Calculated properties

Crystal & System & Method & Remark & Result \\
\hline
Rh(CH₃)(CO)₂* dissociation into Rh(CO)₂* and CH₃* on Rh(111) & - & RPBE//rev-vdW-DF2 & - & activation barrier from the adsorbed reactant 0.44 eV \\
the reaction CH3O* → HCHO* + H* on Pt(111) & - & RPBE//rev-vdW-DF2 & - & activation barrier from the adsorbed reactant 0.12 eV \\
reaction Ir(EtCp)(chd)* → Ir(cyclo[C(CHCH3)CHCHCHCH])(chd)* + H* on Ir(111) precovered with 7.4 O per nm² & 1.61 nm² cell, chd: 1,3-cyclohexadiene & rev-vdW-DF2 & this method missed its lab check on clean surfaces' barriers; includes a transfer of charge that depends on the cell, and is probably overstated; an adsorbed state may be short-lived; the barrier may be too high, as the path starts above the reactants' lowest state & activation barrier from the adsorbed reactant 1.00 eV \\
the reaction CH3CH2CHC* → CH3CHCHC* + H* on Si-terminated tetragonal WSi2(112) & - & RPBE//rev-vdW-DF2 & - & activation barrier from the adsorbed reactant 0.37 eV \\
SiCH₂CHCH₂* dissociation to CH₂CHCH₂* + Si* at the Si-terminated CoSi₂(111) surface & - & rev-vdW-DF2 & this method missed its lab check & activation barrier from the adsorbed reactant 0.55 eV \\
SiF₂CH₃* dissociation to CH₃* + SiF₂* on Si-terminated MoSi₂(112) (tetragonal phase) & - & r2SCAN+rVV10//rev-vdW-DF2 & the same calculation in rev-vdW-DF2 missed its lab check; only an estimate, as no saddle converged & activation barrier from the adsorbed reactant 0.78 eV \\
SiHF₂(ads) → SiHF(ads) + F(ads) on the Mo(111) surface & - & optB88-vdW//rev-vdW-DF2 & the same calculation in rev-vdW-DF2 missed its lab check & activation barrier from the adsorbed reactant 0.42 eV \\
cyclo[CH₂CH₂CH₂CH₂CHCH]* to cyclo[CH₂CH₂CH₂CHCHCH]* + H* over Si-terminated C54-TiSi₂(111) & - & optB88-vdW//rev-vdW-DF2 & the same calculation in rev-vdW-DF2 missed its lab check & activation barrier from the adsorbed reactant 1.04 eV; energy of the transition state relative to the gas-phase reactant 0.19 eV \\
CC(C)CHCHCC(a) → CCHCHC(C)C(a) + C(a) on the ruthenium (101̄5) surface & - & rev-vdW-DF2 & this method missed its lab check & activation barrier from the adsorbed reactant 1.75 eV \\
C₂H₂ fragmentation from the adsorbed state to give 2 CH* on Si-terminated, (210)-oriented TiSi (cell edges b < c < a) & - & optB88-vdW//rev-vdW-DF2 & the same calculation in rev-vdW-DF2 missed its lab check & activation barrier from the adsorbed reactant 1.33 eV; energy of the transition state relative to the gas-phase reactant -1.13 eV \\
CH₂C(CH₂)NCHC* → CH₂C(CH₂)N* + CHC* over Ni-terminated δ-Ni₂Si (100) (b < a < c) & - & r2SCAN+rVV10//rev-vdW-DF2 & the same calculation in rev-vdW-DF2 missed its lab check; the surface itself rearranges & activation barrier from the adsorbed reactant 1.37 eV \\
the reaction HCO* → CH* + O* on Si-terminated NiSi2(111) & - & r2SCAN+rVV10//rev-vdW-DF2 & the same calculation in rev-vdW-DF2 missed its lab check & activation barrier from the adsorbed reactant 1.43 eV \\
surface reaction CHC_ads → CH_ads + C_ads at the Si-terminated (110) surface of Mo₃Si & - & rev-vdW-DF2 & this method missed its lab check & activation barrier from the adsorbed reactant 1.59 eV \\
SiCl₄_ads → SiCl₃_ads + Cl_ads on silicon-terminated TaSi₂(101̄2) & - & r2SCAN+rVV10//rev-vdW-DF2 & the same calculation in rev-vdW-DF2 missed its lab check & activation barrier from the adsorbed reactant 0.58 eV; energy of the transition state relative to the gas-phase reactant 0.16 eV \\
decomposition of C₂H₅* to C₂H₄* + H* over Al/Ni-terminated NiAl(110) in the presence of coadsorbed CN (4.3 nm⁻²) & 0.94 nm² of surface per periodic cell & r2SCAN+rVV10//rev-vdW-DF2 & the same calculation in rev-vdW-DF2 missed its lab check on clean surfaces' barriers; the search may have missed a lower arrangement of the layer & activation barrier from the adsorbed reactant 0.78 eV; reverse activation barrier from the separately adsorbed products 0.75 eV; energy of the transition state less that on the clean surface, both relative to the gas 0.00 eV \\
*AlCl2I → *AlCl2 + *I on Al3Ta(110) (Al-terminated) & - & r2SCAN+rVV10//rev-vdW-DF2 & the same calculation in rev-vdW-DF2 missed its lab check & activation barrier from the adsorbed reactant 0.50 eV; energy of the transition state relative to the gas-phase reactant -2.05 eV \\
scission of surface-bound Ti(NH₂)Br₄ into surface-bound TiBr₄ and NH₂ on the N/Ti termination of TiN(100) & - & r2SCAN+rVV10//rev-vdW-DF2 & the same calculation in rev-vdW-DF2 missed its lab check & activation barrier from the adsorbed reactant 1.20 eV \\
reaction Al(CH3)(Cp)* → Al(CH3)* + (Cp)* on Al/Rh-terminated RhAl(110) & - & RPBE//rev-vdW-DF2 & - & activation barrier from the adsorbed reactant 0.18 eV \\
IrCl(CO)* → IrCl* + CO* step on the Si-terminated IrSi(011) surface, indexed with b < a < c & - & rev-vdW-DF2 & this method missed its lab check & activation barrier from the adsorbed reactant 1.10 eV \\
the reaction Al(CH3CH(CH2)CH3)2(hfac)* → Al(CH3CH(CH2)CH3)2* + hfac* on Al-terminated θ-CuAl2(001) & hfac: hexafluoroacetylacetonate & r2SCAN+rVV10//rev-vdW-DF2 & the same calculation in rev-vdW-DF2 missed its lab check; DFT didn't follow the whole path & activation barrier from the adsorbed reactant 0.94 eV; energy of the transition state relative to the gas-phase reactant -1.82 eV \\
the reaction SiO* → O* + Si* on Al/Sc-terminated Al3Sc(111) & - & RPBE//rev-vdW-DF2 & - & activation barrier from the adsorbed reactant 0.15 eV; energy of the transition state relative to the gas-phase reactant -1.85 eV \\
release of N,N'-dimethylacetamidinate from adsorbed Al(Me-amd)I2 as Me-amd*, leaving AlI₂*, on Al/Ir-terminated IrAl(110) & Me-amd: N,N'-dimethylacetamidinate & optB88-vdW//rev-vdW-DF2 & the same calculation in rev-vdW-DF2 missed its lab check; an adsorbate has partly split; the top lies below the separated reactants or products & activation barrier from the adsorbed reactant 0.28 eV \\
the reaction CH3CH(CH3)NCCH2* → CH3C(CH3)NCCH2* + H* on Ni/Si-terminated NiSi(111) & - & optB88-vdW//rev-vdW-DF2 & the same calculation in rev-vdW-DF2 missed its lab check & activation barrier from the adsorbed reactant 1.01 eV; energy of the transition state relative to the gas-phase reactant -1.68 eV \\
CH₃C(CH₂)OH* → CH₃C(CH)OH* + H* step on ruthenium/silicon-terminated CsCl-type RuSi(110) & - & optB88-vdW//rev-vdW-DF2 & the same calculation in rev-vdW-DF2 missed its lab check & activation barrier from the adsorbed reactant 1.10 eV; energy of the transition state relative to the gas-phase reactant 0.17 eV \\